DFT results

A (1 0 0)-oriented surface of WTiO4 (P2/m) (top layer 2 O, then O and TiW2, from the bulk band edges) was studied in r2SCAN+U, where its EA equals 4.88 eV.

A (1 0 0)-oriented surface of SnN2Se2 (C2/m) (top layer Se, then N, from the bulk band edges) was studied in r2SCAN+rVV10, where its EA equals 5.49 eV.

A (1 1 1)-oriented surface of monoclinic NbAlO4 (top layer O, then NbO and Al, from the bulk band edges) was studied in r2SCAN, where its EA equals 4.11 eV.

The (010) surface of GaTaO4 (Cmmm) (ending in O over GaTaO2, from the bulk band edges) was studied in HSE06, where its EA equals 4.66 eV.

A (0 0 1)-oriented surface of CdMgSi2P4 (I-4) (top layer half a plane of CdSi, then 2 P, from the bulk band edges) was studied in HSE06, where its EA equals 3.30 eV.

A (1 0 1)-oriented surface of SnAl2Te (I-42d) (top layer half a plane of Al, then Te, from the bulk band edges) was studied in HSE06, where its EA equals 3.59 eV.

Within HSE06, a (1 0 0)-oriented surface of PdFeTeO6 (P42nm) (top layer O, then 2 O, from the bulk band edges) is found to have an EA of 6.10 eV.

Within r2SCAN, a (1 1 0)-oriented surface of pyrochlore Sc2Si2O7 (Fd-3m) (top layer half a plane of ScSi, then 2 O, from the bulk band edges) is found to have an EA of 2.47 eV.

Within r2SCAN, the (21-1) surface of GdY15O24 (C2) (ending in 3 O over 3 O, 3 O, 3 O and GdY5, from the bulk band edges) is found to have an EA of 1.55 eV.

Within HSE06, the (001) surface of Hf7ZrO16 (P1) (ending in 2 O over 2 O, 2 Hf, 2 Hf, 2 O, 2 O, 2 O, 2 O and 2 Hf, from the bulk band edges) is found to have an EA of 2.77 eV.

Within r2SCAN, a (0 1 1)-oriented surface of Ba3Si2B6O16 (P-1) (top layer O, then BO2, from the bulk band edges) is found to have an EA of 0.65 eV.

A (1 1 0)-oriented surface of LiNO3·3H2O (Cmcm) (top layer half a plane of Li, then 2 O, from the bulk band edges) was studied in r2SCAN+rVV10, where its EA equals 3.53 eV.

Within r2SCAN+rVV10, a (1 1 0)-oriented surface of Al2Ag2TeSe3 (C2) (top layer Te, then Al, from the bulk band edges) is found to have an EA of 4.17 eV.

A (0001)-oriented surface of Y6TeO12 (R-3) (top layer 3 O, then 3 O and 3 Y, from the bulk band edges) was studied in HSE06, where its EA equals 2.49 eV.

A (2 0 -1)-oriented surface of Al2Y4O9 (P21/c) (top layer half a plane of AlO2, then half a plane of Y4O5, half a plane of AlO2 and AlO2, from the bulk band edges) was studied in r2SCAN, where its EA equals 1.19 eV.

The (10-12) surface of Ca2SnSe3 (P-3m1) (ending in Ca2SnSe3 over Ca2SnSe3, from the bulk band edges) was studied in HSE06, where its EA equals 2.34 eV.

Within r2SCAN, a (0001)-oriented surface of Rh2SrO6 (P-31m) (top layer half a plane of Sr, then 3 O, from the bulk band edges) is found to have an EA of 3.40 eV.

Within HSE06, a (0 0 1)-oriented surface of BiLaSrBaO6 (P-1) (top layer O, then BaSr, O and O, from the bulk band edges) is found to have an EA of 1.56 eV.

The (201) surface of YSc3O6 (Ia-3) (ending in O over ScO, Sc and 4 O, from the bulk band edges) was studied in r2SCAN, where its EA equals 1.39 eV.

The (40-3) surface of Bi2Ti4O11 (C2/m) (ending in O over O and O, from the bulk band edges) was studied in HSE06, where its EA equals 4.49 eV.

The (100) surface of Ta9VO25 (I-4) (ending in half a plane of O over TaO2, from the bulk band edges) was studied in r2SCAN, where its EA equals 4.65 eV.

Within r2SCAN+rVV10, a (2 0 -1)-oriented surface of monoclinic GeP (top layer P, then 2 P, from the bulk band edges) is found to have an EA of 4.24 eV.

A (1 1 1)-oriented surface of InCa3N3 (Cmcm) (top layer Ca, then CaN, from the bulk band edges) was studied in HSE06, where its EA equals 2.19 eV.

The (11-1) surface of Ba3Al2Se6 (C2/c) (ending in Se over Ba, from the bulk band edges) was studied in HSE06, where its EA equals 1.89 eV.

Within r2SCAN, a (0 0 1)-oriented surface of SnBe2GeP4 (I-4) (top layer half a plane of BeSn, then 2 P, from the bulk band edges) is found to have an EA of 3.44 eV.

A (0 0 1)-oriented surface of AlCd2AgO4 (I-42m) (top layer half a plane of Cd, then 2 O, from the bulk band edges) was studied in r2SCAN, where its EA equals 4.73 eV.

Within HSE06, a (0 1 0)-oriented surface of Ir2BaSi9 (C2/c) (top layer half a plane of Si, then Ba, from the bulk band edges) is found to have an EA of 4.25 eV.

Within HSE06, a (0 1 0)-oriented surface of monoclinic wolframite NbScO4 (top layer 2 O, then Sc, from the bulk band edges) is found to have an EA of 2.93 eV.

Within r2SCAN, a (0 0 1)-oriented surface of monoclinic SiP2O7 (top layer O, then O, from the bulk band edges) is found to have an EA of 3.70 eV.

A (1 1 0)-oriented surface of GaIn3P4 (P-43m) (top layer InGaP2, then P, from the bulk band edges) was studied in HSE06, where its EA equals 4.13 eV.

Within HSE06, a (0 1 1)-oriented surface of Al2Ba3P4 (Pnma) (top layer Ba, then P, from the bulk band edges) is found to have an EA of 1.15 eV.

Within HSE06, the (20-1) surface of C10H10Cl4MnN2 (C2/c) (ending in H over CH, from the bulk band edges) is found to have an EA of 4.06 eV.